Simulation summary

crystal; case; theory; remark; kinetic energy of the scattered He [eV]; percentage of initial kinetic energy retained by the reflected helium [%]; angle of emergence of the backscattered He from the normal [deg]; angle between the incoming and outgoing velocity vectors of the reflected helium [deg]
bare W(100); one impact of a neutral 8 eV He atom, incident along the normal, on a line that passes 1.46 Å from W at the top and 1.59 Å from W at the top, slab at 0 K; r2SCAN molecular dynamics; "not checked against measurements; one trajectory, not a mean"; 7.19; 89.9; 29; 151